We ran r2SCAN with HSE06 band edges on La on Ba's site in BaMo3O10 (P21/c) (remark: further charges may be stable) and found that its no. of unpaired electrons for defect charge +1 is 0.00 and its no. of unpaired electrons for defect charge 0 is 1.

When a monoclinic Nd7S6Cl9(010) slab (P2/c, monoclinic) (2 Cl termination above 2 Cl and 2 Cl, from the bulk band edges) is calculated with r2SCAN+rVV10 (remark: 4f levels left out), the CBM depth below vacuum is 3.80 eV.

We ran r2SCAN+rVV10 with HSE06 band edges on an In vacancy (VIn) in rhombohedral AlInAs2 (R3m, rhombohedral) (remark: further charges may be stable) and found that its zero-phonon line energy E_ZPL for capture of a hole by the defect with charge 0 is 0.78 eV, its lattice relaxation energy for hole capture by the 0 charge state is 0.25 eV, its average phonon energy for hole capture in charge state 0 is 17 meV, its lower bound on the Huang–Rhys factor S for hole capture in charge state 0 is 14.5, its classical barrier height Eb for nonradiative h⁺ capture at q = 0 is 0.29 eV and its peak photon energy emitted if hole capture by the 0 charge state is radiative is 0.53 eV.

When a defect pair of a Li substitutional on Zn and a Sn substitutional on Zn (LiZn–SnZn) in wurtzite zinc monoxide is calculated with HSE06 (remark: Li_Zn probably holds its hole too weakly here), the pairing energy for EF = Ev + Eg/2 (energy released on pairing) is 1.11 eV and the pairing energy for n-type limit, EF = Ec (energy released on pairing) is 0.89 eV.